DFT results

When the reaction O-In(acac)2* + H2O → O-In(OH)(acac)* + Hacac (co-reactant's ligand exchange; following O-H* + In(acac)3 → O-In(acac)2* + Hacac; the grafted In is bonded to one O and one OH of the surface) on α-cristobalite SiO2(101) surface with 4.9 single silanol groups/nm² (cell area 1.63 nm²) is calculated with r2SCAN+rVV10 (remark: this method missed its lab check on barriers; a higher saddle may lie on the way; a lower path may exist), the Ea (from the adsorbed state) is 1.05 eV, the transition state energy ETS referenced to the non-interacting reactants is 0.10 eV and the ΔE‡_rev (adsorbed products → TS) is 0.02 eV. When the etch step (*Ge)2(*GeH)GeF + HF(g) + H2O(g) → (*Ge)2GeF2 + *GeH2 + H2O(g) (HF breaking the Ge-Ge dimer bond, with H2O as the proton's relay) on H/Ge(100)-(2×1) with H-Ge-Ge-H dimers (cell area 1.28 nm²) is calculated with HSE06-D3(BJ)//r2SCAN+rVV10 (remark: r2SCAN+rVV10 missed its lab check on barriers), the energy barrier from the adsorbed reactants to the transition state is 1.46 eV.